Calculated properties

| Compound | Space group | Case | Theory | Substitution energy [eV] |
|---|---|---|---|---|
| CNb<sub>2</sub> | P-3m1, #164 | point defect Mg<sub>Nb</sub>, substituted fraction x = 1/18 | DFT-PBEsol | 1.9 |
| Ca2IrGaO6 | C2/m | Si substituting for Ga, 1 in 4 | DFT-PBEsol | -2.6 |